Simulation summary

SiH₃SiH₂SiH₂* on C₆H₆-precovered Si-terminated t-MoSi₂(112) (1.8 C₆H₆ per nm²), 1.65 nm² cell / rev-vdW-DF2 (remark: an adsorbed state may be short-lived) / shortest bond from adsorbate Si to surface Si: 2.37 Å / longest Si-H bond length within the adsorbate: 1.51 Å / longest Si-Si bond length within the adsorbate: 2.36 Å